[ωB97M-V/SMD//B3LYP-D4 with no outer waters] [Pb(H2PO4)2(H2O)3] (solvent: water), roughly square pyramidal, singlet, ligand bound by 2 phosphoryl O, protonated at phosphoryl O ×4; ligand, in any protonation state: phosphate: intrinsic atomic orbital charge on Pb = 1.32 e, mean intrinsic atomic orbital charge per H2PO4 ligand = -0.75 e, mean intrinsic atomic orbital charge per water ligand = 0.06 e, intrinsic atomic orbital charge on the most positive H = 0.438 e